{"formula": "a free-standing (110) film of 6 cation layers cut from rutile (P42/mnm) TiO2", "case": "2×1 cell, bare, doped with 1 Zn for Ti and 1 O vacancy per 38 Å² cell, dopants in the second cation layer", "xc": "r2SCAN+rVV10", "remark": "not checked against measurements", "ECN_av(Zn)": 4.7, "⟨d_bond⟩ of Zn [angstrom]": 1.981, "mean net atomic charge of Zn from Bader analysis [e]": 1.36, "separation of the closest Zn–V_O pair [angstrom]": 2.06, "mean change of the bond vectors well away from the dopants [angstrom]": 0.01}